First-principles data

compound  space group  system  theory  longest Al–X distance (X = first-shell neighbor) [Å]  out-of-plane strain normal to (100) [%]
AlBNP  Pmc21, #26  (100) biaxial strain, ε = -1.5%  r2SCAN  1.902  0.892